| compound | symmetry | functional | result |
|---|---|---|---|
| C11H9BrO4 | P21 | r2SCAN+rVV10 | Br 4p orbital occupancy per atom 5.0; mean energy of the filled bromine 4p states measured from the valence band edge -2.95 eV |
| Ni8Ge2As | C2/m | r2SCAN | Ni 3d orbital occupancy per atom 8.9; occupied Ni 3d band center relative to the Fermi level -1.89 eV; Ge 4s orbital occupancy per atom 1.5; occupied Ge 4s band center relative to the Fermi level -10.08 eV; Ge 4p orbital occupancy per atom 3.2; occupied Ge 4p band center relative to the Fermi level -4.66 eV |
| Cm(BF4)3 | P63/m | r2SCAN | F 2p orbital occupancy per atom 5.5; mean energy of the filled fluorine 2p states measured from the valence band edge -3.15 eV |
| Fe2LuSi2 | I4/mmm, no. 139 | r2SCAN | Si 3p orbital occupancy per atom 3.2; occupied Si 3p band center relative to the Fermi level -3.74 eV |
| Ti3Co2Ga | P4/mmm | r2SCAN | Ti 3d orbital occupancy per atom 3.0; occupied Ti 3d band center relative to the Fermi level -2.09 eV; Co 3d orbital occupancy per atom 7.7; occupied Co 3d band center relative to the Fermi level -2.69 eV; Ga 4s orbital occupancy per atom 1.2; occupied Ga 4s band center relative to the Fermi level -7.18 eV |
| PdFr2As2 | Cmcm, no. 63 | r2SCAN+rVV10 | Pd 4d orbital occupancy per atom 9.3; mean energy of the filled palladium 4d states measured from the valence band edge -2.25 eV; As 4s orbital occupancy per atom 1.7; mean energy of the filled arsenic 4s states measured from the valence band edge -10.30 eV; As 4p orbital occupancy per atom 3.9; mean energy of the filled arsenic 4p states measured from the valence band edge -2.21 eV |
| W2Y2O7 | C2/m, no. 12 | r2SCAN+U | Y 4d orbital occupancy per atom 1.1; mean energy of the filled yttrium 4d states measured from the valence band edge -5.01 eV; W 5d orbital occupancy per atom 3.6; mean energy of the filled tungsten 5d states measured from the valence band edge -4.04 eV; O 2p orbital occupancy per atom 5.0; mean energy of the filled oxygen 2p states measured from the valence band edge -4.62 eV |
| RhIrZnIn | F-43m | r2SCAN | Rh 4d orbital occupancy per atom 8.5; occupied Rh 4d band center relative to the Fermi level -2.17 eV; Ir 5d orbital occupancy per atom 8.3; occupied Ir 5d band center relative to the Fermi level -2.32 eV; Zn 3d orbital occupancy per atom 10; occupied Zn 3d band center relative to the Fermi level -6.99 eV |
| C16H9F4IN4O | P-1, no. 2 | r2SCAN+rVV10 | C 2p orbital occupancy per atom 2.6; mean energy of the filled carbon 2p states measured from the valence band edge -5.61 eV; H 1s orbital occupancy per atom 0.7; mean energy of the filled hydrogen 1s states measured from the valence band edge -6.50 eV; O 2p orbital occupancy per atom 4.6; mean energy of the filled oxygen 2p states measured from the valence band edge -4.84 eV |
| NiCaSi | P21/c, no. 14 | r2SCAN | Ni 3d orbital occupancy per atom 9.0; occupied Ni 3d band center relative to the Fermi level -2.21 eV; Si 3p orbital occupancy per atom 3.5; occupied Si 3p band center relative to the Fermi level -2.84 eV |
| Ga2MnSc3 | Cmmm, no. 65 | r2SCAN | Ga 4p orbital occupancy per atom 2.6; occupied Ga 4p band center relative to the Fermi level -2.32 eV |
| Ga7Ag2 | P-31m, no. 162 | r2SCAN | Ag 4d orbital occupancy per atom 9.7; occupied Ag 4d band center relative to the Fermi level -5.45 eV; Ga 4s orbital occupancy per atom 1.2; occupied Ga 4s band center relative to the Fermi level -5.64 eV; Ga 4p orbital occupancy per atom 2.0; occupied Ga 4p band center relative to the Fermi level -4.36 eV |
| UAg2Cs2Te4 | C2/m, no. 12 | r2SCAN+rVV10 | Cs 5p orbital occupancy per atom 6.0; mean energy of the filled cesium 5p states measured from the valence band edge -9.08 eV; Ag 4d orbital occupancy per atom 9.9; mean energy of the filled silver 4d states measured from the valence band edge -4.22 eV; U 6d orbital occupancy per atom 2.4; U 5f orbital occupancy per atom 3.0 |
| Pd3LaS4 | Pm-3n, no. 223 | r2SCAN | La 5d orbital occupancy per atom 1.8; La 4f orbital occupancy per atom 0.3; occupied La 4f band center relative to the Fermi level -2.37 eV; Pd 4d orbital occupancy per atom 9.0; occupied Pd 4d band center relative to the Fermi level -3.09 eV; S 3p orbital occupancy per atom 4.5 |
| SbCNS3F6 | P-1 | r2SCAN+rVV10 | Sb 5s orbital occupancy per atom 0.6; mean energy of the filled antimony 5s states measured from the valence band edge -9.58 eV; Sb 5p orbital occupancy per atom 0.8; mean energy of the filled antimony 5p states measured from the valence band edge -6.42 eV; C 2p orbital occupancy per atom 2.1; mean energy of the filled carbon 2p states measured from the valence band edge -6.57 eV |
| Sn2Mn2Sc2C | C2/m, no. 12 | r2SCAN | Sc 3d orbital occupancy per atom 1.9; occupied Sc 3d band center relative to the Fermi level -2.32 eV; Mn 3d orbital occupancy per atom 5.7; occupied Mn 3d band center relative to the Fermi level -2.98 eV; Sn 5s orbital occupancy per atom 1.5; occupied Sn 5s band center relative to the Fermi level -7.63 eV |
| Ca3Co4Ga2 | C2/m | r2SCAN | Co 3d orbital occupancy per atom 7.9; occupied Co 3d band center relative to the Fermi level -1.86 eV; Ga 4s orbital occupancy per atom 1.5; occupied Ga 4s band center relative to the Fermi level -6.73 eV; Ga 4p orbital occupancy per atom 3.0; occupied Ga 4p band center relative to the Fermi level -2.55 eV |
| YPd2In | P63/mmc | r2SCAN | Y 4d orbital occupancy per atom 1.9; occupied Y 4d band center relative to the Fermi level -2.47 eV; Pd 4d orbital occupancy per atom 9.3; occupied Pd 4d band center relative to the Fermi level -3.19 eV; In 5s orbital occupancy per atom 1.2; occupied In 5s band center relative to the Fermi level -6.02 eV |
| AgTeSe3 | C2/m, no. 12 | r2SCAN+rVV10 | Ag 4d orbital occupancy per atom 9.8; occupied Ag 4d band center relative to the Fermi level -3.68 eV; Te 5s orbital occupancy per atom 1.9; occupied Te 5s band center relative to the Fermi level -11.53 eV; Te 5p orbital occupancy per atom 3.5; occupied Te 5p band center relative to the Fermi level -3.76 eV |
| Sc2ZrNbN4 | P2/m | r2SCAN | N 2p orbital occupancy per atom 4.2; occupied N 2p band center relative to the Fermi level -4.91 eV |
| Pd8Si2As | C2/m, no. 12 | r2SCAN | As 4p orbital occupancy per atom 3.5; occupied As 4p band center relative to the Fermi level -4.79 eV |
| Rh3Co3W2 | Pm, no. 6 | r2SCAN | W 5d orbital occupancy per atom 4.9; occupied W 5d band center relative to the Fermi level -3.44 eV; Co 3d orbital occupancy per atom 7.7; occupied Co 3d band center relative to the Fermi level -2.42 eV; Rh 4d orbital occupancy per atom 8.2; occupied Rh 4d band center relative to the Fermi level -3.51 eV |
| Cu2Ni5Mo | I4/mmm, no. 139 | r2SCAN | Mo 4d orbital occupancy per atom 5.4; occupied Mo 4d band center relative to the Fermi level -3.72 eV; Ni 3d orbital occupancy per atom 8.8; occupied Ni 3d band center relative to the Fermi level -2.13 eV; Cu 3d orbital occupancy per atom 9.8; occupied Cu 3d band center relative to the Fermi level -2.84 eV |
| ordered ScIn0.5Al0.5 | I4/mmm, no. 139 | r2SCAN | Sc 3d orbital occupancy per atom 1.9; occupied Sc 3d band center relative to the Fermi level -1.52 eV; In 5s orbital occupancy per atom 1.1; occupied In 5s band center relative to the Fermi level -6.11 eV; In 5p orbital occupancy per atom 2.5; occupied In 5p band center relative to the Fermi level -2.59 eV |